formula	space group	theory	mean hole mass in HSE06 [mₑ]
RuAsTe	P2₁/c	HSE06 with spin-orbit coupling where it matters, averaged at 300 K, over all directions	0.71
Sn₂Sb₂Te₅	P3̄m1	HSE06 with spin-orbit coupling where it matters, averaged at 300 K, over all directions	0.31
Ba₂ZnSb₂	Ibam	HSE06 with spin-orbit coupling where it matters, averaged at 300 K, over all directions	0.47
Ag₂MgSnSeS₃	Cm	HSE06 with spin-orbit coupling where it matters, averaged at 300 K, over all directions	0.83
CuSe3Br	Pmna	HSE06 with spin-orbit coupling where it matters, averaged at 300 K, over all directions	1.13
Ag3PS4	Pmn21	HSE06 with spin-orbit coupling where it matters, averaged at 300 K, over all directions	0.99
B₆P	R3̄m	HSE06 with spin-orbit coupling where it matters, averaged at 300 K, over all directions	0.57
BaBiSe₃	P2₁2₁2₁	HSE06 with spin-orbit coupling where it matters, averaged at 300 K, over all directions	0.87
Ba₂ZnN₂	I4/mmm	HSE06 with spin-orbit coupling where it matters, averaged at 300 K, over all directions	0.83
orthorhombic BeSiN₂	-	HSE06 with spin-orbit coupling where it matters, averaged at 300 K, over all directions	1.55
Ag₃SbTe₃	R3̄	HSE06 with spin-orbit coupling where it matters, averaged at 300 K, over all directions	0.45
Ga2SnTe4	I-4	HSE06 with spin-orbit coupling where it matters, averaged at 300 K, over all directions	0.45